First-principles data

compound	space group	theory	result
Rb₂Nb₃Tc₃Te₆	P6̄, No. 174	r2SCAN	formation energy -0.70 eV/atom
SrCaSi2N4	P21	r2SCAN	formation energy -1.40 eV/atom
Mn₂Fe₇Pt₃Si₈	P4/mmm, No. 123	PBE	magnetic moment 0.00 μB per atom
TlFeCrO₅	Ima2, No. 46	r2SCAN+U	crystallographic density Dx 4.68 g/cm3; energy relative to competing phases 92 meV/atom
Nb₃PdB₆	Pmmn, No. 59	r2SCAN	formation energy -0.64 eV/atom
NbI₂Br	C2/m, No. 12	r2SCAN+rVV10	formation energy -0.74 eV/atom
CsNaCdTe₂	Cmme, No. 67	HSEsol	calculated Eg (direct) 2.43 eV; crystallographic density Dx 4.75 g/cm3; energy relative to competing phases -13 meV/atom
LaYF₆	Pmn2₁, No. 31	HSE06	calculated Eg (direct) 9.74 eV
Ga₂SnCl₈	C2/m, No. 12	HSE06	calculated VBM–CBM gap 4.34 eV
BaYCuS₃	Cmcm, No. 63	HSE06	calculated VBM–CBM gap 2.15 eV
IrSb	P63/mmc	r2SCAN	V/N 19.5 Å3/atom
ZrCuAl	Imma, No. 74	r2SCAN	site magnetic moment (max.) 0.60 μ_B; magnetization 0.25 T; magnitude of the spin polarization at the Fermi level 3 %; energy of the lowest non-ferromagnetic order relative to the ferromagnetic state 28 meV per magnetic atom